CCSD(T)//ωB97X-D3(BJ) gives the gas-phase dissociative ionization e⁻ + BH2(OSiMe3) → BH2 + OSiMe3⁺ (rearranged) + 2 e⁻ (remark: not checked against measurements) a minimum energy thermochemically required for the reaction at 0 K of 12.59 eV.
r²SCAN-D4//ωB97X-D3(BJ) predicts that the gas-phase ion-pair formation e⁻ + ZrEtCl2 → ZrCl2⁻ + C2H5⁺ + e⁻ (remark: not checked against measurements) has a minimum energy thermochemically required for the reaction at 0 K of 9.81 eV.